Calculated properties

## SiSn (P63mc)
PBEsol results
calculated E_g: 0.33 eV

## cubic WMnMoAl (F-43m), on the lattice of WMnFeAl
LDA results
calculated E_g: 0.00 eV